Calculated properties

| Formula | Case | Functional | Remark | Result |
|---|---|---|---|---|
| amorphous In-Ga-Zn oxide (In:Ga:Zn = 2:1:1) | O atom (bonded to 1 In and 3 Zn at 1.98 to 2.12 Å), defect-free, quenched sample 6 | r2SCAN with semicore states | such values missed their lab check; a learned potential made the glass | quadrupole coupling C_Q of ¹⁷O -1.84 MHz |
| a-Ga-Zn-O (cation ratio Ga:Zn = 1:5) | O atom (bonded to 1 Ga and 2 Zn; 3.67 Å from the defect) at an O vacancy (charge +2; the missing O was bonded to 1 Ga and 3 Zn; nearest metals Zn at 2.3 Å, Zn at 2.4 Å, Ga at 2.7 Å, Zn at 2.7 Å and Zn at 3.2 Å) | LAK on r2SCAN geometries | such values missed their lab check; a learned potential made the glass | quadrupole coupling C_Q of ¹⁷O -4.69 MHz |
| low-density a-InGaZnO$_4$ model with ρ = 5.53 g·cm⁻³ | O atom (bonded to 2 Ga and 1 Zn; 2.35 Å from the defect) at an O vacancy holding one H (charge -1; as H on metal; the missing O was bonded to 1 In and 2 Ga; nearest metals Ga at 1.6 Å, In at 2.1 Å, Ga at 2.5 Å, Zn at 3.4 Å and In at 3.5 Å) | DFT-r2SCAN | such values missed their lab check; a learned potential made the glass; metals trap two of the electrons, and in HSE06 such forms are almost never as stable as charge +1; includes a lasting rearrangement of the glass | quadrupole coupling C_Q of ¹⁷O 5.04 MHz; field-gradient asymmetry η 0.54 |
| amorphous In-Ga-Zn-O (In:Ga:Zn = 1:4:1) | O atom (bonded to 2 Ga and 1 Zn; 2.56 Å from the defect) at an O vacancy holding two H (charge 0; as two H on metals; the missing O was bonded to 1 In and 2 Ga; nearest metals Ga at 2.1 Å, Ga at 2.4 Å, In at 2.5 Å, Ga at 2.9 Å and Ga at 3.3 Å) | HSE06 on r2SCAN geometries | such values missed their lab check; a learned potential made the glass | quadrupole coupling C_Q of ¹⁷O 4.65 MHz |
| amorphous In-Ga-Zn-O (In:Ga:Zn = 5:1:3) | O atom (bonded to 2 In, 1 Ga and 1 Zn at 1.84 to 2.28 Å), quenched structure 1, no defects | DFT-r2SCAN | such values missed their lab check; a learned potential made the glass | quadrupole coupling C_Q of ¹⁷O 1.86 MHz; field-gradient asymmetry η 0.74 |
| In$_2$O$_3$ in the amorphous phase | O atom (bonded to 4 In at 2.12 to 2.22 Å) (the higher in coupling of 2 such), quenched structure 3, no defects | r2SCAN with semicore states | such values missed their lab check; a learned potential made the glass | quadrupole coupling C_Q of ¹⁷O 1.99 MHz |
| amorphous In-Ga oxide (In:Ga = 1:5) | O atom (bonded to 1 In and 3 Ga; 3.48 Å from the defect) at interstitial H (charge -1; as a hydroxyl; nearest metals Ga at 2.5 Å, In at 2.6 Å, Ga at 2.7 Å, Ga at 3.0 Å and Ga at 3.1 Å) | HSE06 on r2SCAN geometries | such values missed their lab check; a learned potential made the glass; metals trap two of the electrons, and in HSE06 such forms are almost never as stable as charge +1 | quadrupole coupling C_Q of ¹⁷O -2.79 MHz |
| a-In-Zn-O (cation ratio In:Zn = 1:3) | O atom (bonded to 2 In and 2 Zn; 3.41 Å from the defect) at an O vacancy holding two H (charge +2; as one H on metal and a hydroxyl; the missing O was bonded to 2 In and 2 Zn; nearest metals Zn at 1.8 Å, Zn at 2.3 Å, In at 2.5 Å, In at 2.6 Å and Zn at 2.8 Å) | LAK on r2SCAN geometries | such values missed their lab check; a learned potential made the glass | quadrupole coupling C_Q of ¹⁷O 1.90 MHz |
| a-Ga-Zn-O (cation ratio Ga:Zn = 2:1) | O atom (bonded to 3 Ga at 1.78 to 1.93 Å), quenched structure 1, no defects | DFT-r2SCAN | such values missed their lab check; a learned potential made the glass | quadrupole coupling C_Q of ¹⁷O 5.31 MHz; field-gradient asymmetry η 0.35 |
| a-In-Ga-O (cation ratio In:Ga = 1:1) | O atom (bonded to 3 In and 1 Ga at 1.89 to 2.55 Å), quenched structure 4, no defects | HSE06 on r2SCAN geometries | such values missed their lab check; a learned potential made the glass | quadrupole coupling C_Q of ¹⁷O 3.26 MHz |
| amorphous In-Ga-Zn-O (In:Ga:Zn = 4:2:3) | O atom (bonded to 1 In, 1 Ga and 1 Zn; 3.99 Å from the defect) at an O vacancy holding one H (charge +1; as H on metal; the missing O was bonded to 3 In and 1 Zn; nearest metals In at 1.9 Å, Zn at 2.0 Å, In at 2.5 Å, In at 3.1 Å and Zn at 3.5 Å) | DFT-r2SCAN | such values missed their lab check; a learned potential made the glass | quadrupole coupling C_Q of ¹⁷O 4.21 MHz; field-gradient asymmetry η 0.46 |
| amorphous In-Ga-Zn-O (In:Ga:Zn = 1:3:6) | O atom (bonded to 2 Ga and 1 Zn; to 2 Ga and 2 Zn without the defect; 2.80 Å from the defect) at an O vacancy (charge 0; the missing O was bonded to 1 Ga and 2 Zn; nearest metals Ga at 1.5 Å, Zn at 1.6 Å, Zn at 2.6 Å, Ga at 2.9 Å and Zn at 3.7 Å) | HSE06 on r2SCAN geometries | such values missed their lab check; a learned potential made the glass; includes a lasting rearrangement of the glass | quadrupole coupling C_Q of ¹⁷O 4.31 MHz |
| amorphous In-Ga-Zn-O (In:Ga:Zn = 1:3:2) | O atom (bonded to 1 Ga and 2 Zn; 3.55 Å from the defect) at interstitial H (charge -1; as a hydroxyl; nearest metals Ga at 2.4 Å, Ga at 2.5 Å, Ga at 2.5 Å, Ga at 2.7 Å and In at 3.3 Å) | HSE06 on r2SCAN geometries | such values missed their lab check; a learned potential made the glass; it may ionize in a larger cell; metals trap two of the electrons, and in HSE06 such forms are almost never as stable as charge +1 | quadrupole coupling C_Q of ¹⁷O 5.52 MHz |
| a-In-Zn-O (cation ratio In:Zn = 2:1) | O atom (bonded to 4 In; 3.25 Å from the defect) at interstitial H (charge -1; as a hydroxyl; nearest metals Zn at 2.3 Å, Zn at 2.5 Å, In at 2.7 Å, In at 2.9 Å and In at 2.9 Å) | LAK on r2SCAN geometries | such values missed their lab check; a learned potential made the glass; it may ionize in a larger cell; metals trap two of the electrons, and in HSE06 such forms are almost never as stable as charge +1; includes a lasting rearrangement of the glass; the sign means little, as η is near 1 | quadrupole coupling C_Q of ¹⁷O 1.14 MHz |
| a-Ga-Zn-O (cation ratio Ga:Zn = 1:1) | O atom (bonded to 2 Ga and 1 Zn; 3.84 Å from the defect) at interstitial H (charge +1; as a hydroxyl; nearest metals Ga at 2.4 Å, Ga at 2.5 Å, Ga at 2.5 Å, Zn at 2.6 Å and Zn at 2.7 Å) | DFT-r2SCAN | such values missed their lab check; a learned potential made the glass | quadrupole coupling C_Q of ¹⁷O -3.39 MHz; field-gradient asymmetry η 0.73 |
| amorphous In-Ga-Zn-O (In:Ga:Zn = 3:1:2) | O atom (bonded to 3 In; 2.10 Å from the defect) at an O vacancy (charge +2; the missing O was bonded to 3 In and 1 Zn; nearest metals In at 2.4 Å, In at 2.4 Å, In at 2.4 Å, Zn at 2.9 Å and In at 3.2 Å) | DFT-r2SCAN | such values missed their lab check; a learned potential made the glass | quadrupole coupling C_Q of ¹⁷O 4.18 MHz; field-gradient asymmetry η 0.45 |
| amorphous In-Ga-Zn oxide (In:Ga:Zn = 10:1:1) | O atom (bonded to 3 In and 1 Zn; 3.54 Å from the defect) at interstitial H (charge +1; as a hydroxyl; nearest metals In at 2.6 Å, In at 2.6 Å, Ga at 2.7 Å, In at 3.1 Å and Zn at 3.2 Å) | LAK on r2SCAN geometries | such values missed their lab check; a learned potential made the glass | quadrupole coupling C_Q of ¹⁷O -2.67 MHz |
| a-Ga-Zn-O (cation ratio Ga:Zn = 5:1) | O atom (bonded to 3 Ga at 1.85 to 1.90 Å), quenched structure 2, no defects | DFT-r2SCAN | such values missed their lab check; a learned potential made the glass | quadrupole coupling C_Q of ¹⁷O 3.93 MHz; field-gradient asymmetry η 0.56 |
| amorphous In-Ga-Zn-O (In:Ga:Zn = 1:1:4) | O atom (bonded to 1 In and 3 Zn; 3.55 Å from the defect) at interstitial H (charge +1; as a hydroxyl; nearest metals Zn at 2.4 Å, Zn at 2.4 Å, Zn at 2.5 Å, Zn at 2.7 Å and Zn at 2.8 Å) | DFT-r2SCAN | such values missed their lab check; a learned potential made the glass | quadrupole coupling C_Q of ¹⁷O -2.05 MHz; field-gradient asymmetry η 0.19 |
| amorphous In-Ga-Zn-O (In:Ga:Zn = 2:3:1) | O atom (bonded to 1 In and 2 Ga; 2.95 Å from the defect) at interstitial H (charge -1; as a hydroxyl; nearest metals Zn at 2.5 Å, Ga at 2.6 Å, In at 2.8 Å, In at 2.9 Å and In at 3.0 Å) | LAK on r2SCAN geometries | such values missed their lab check; a learned potential made the glass; metals trap two of the electrons, and in HSE06 such forms are almost never as stable as charge +1; includes a lasting rearrangement of the glass | quadrupole coupling C_Q of ¹⁷O 4.39 MHz |
| amorphous In-Ga-Zn-O (In:Ga:Zn = 2:1:3) | O atom (bonded to 1 Ga and 3 Zn; 3.46 Å from the defect) at interstitial H (charge -1; as H on metal; nearest metals Zn at 1.6 Å, Zn at 1.9 Å, Zn at 2.8 Å, Zn at 3.0 Å and In at 3.1 Å) | LAK on r2SCAN geometries | such values missed their lab check; a learned potential made the glass; the structure isn't a minimum in HSE06; usually not the lowest form at this charge | quadrupole coupling C_Q of ¹⁷O -2.47 MHz |
| amorphous In-Ga-Zn oxide (In:Ga:Zn = 2:2:1) | O atom (bonded to 2 In and 1 Ga at 1.86 to 2.19 Å), defect-free, quenched sample 5 | LAK on r2SCAN geometries | such values missed their lab check; a learned potential made the glass | quadrupole coupling C_Q of ¹⁷O 4.49 MHz |
| amorphous In-Ga-Zn-O (In:Ga:Zn = 3:1:1) | O atom (bonded to 2 In and 1 Zn at 1.97 to 2.07 Å), quenched structure 2, no defects | LAK on r2SCAN geometries | such values missed their lab check; a learned potential made the glass | quadrupole coupling C_Q of ¹⁷O 4.04 MHz |
| amorphous In-Ga-Zn-O (In:Ga:Zn = 1:1:2) | O atom (bonded to 1 Ga and 2 Zn; 3.30 Å from the defect) at an O vacancy (charge 0; the missing O was bonded to 2 Ga and 1 Zn; nearest metals Ga at 1.5 Å, Ga at 1.8 Å, Ga at 3.2 Å, Zn at 3.3 Å and Zn at 3.4 Å) | DFT-r2SCAN | such values missed their lab check; a learned potential made the glass; includes a lasting rearrangement of the glass | quadrupole coupling C_Q of ¹⁷O 5.98 MHz; field-gradient asymmetry η 0.84 |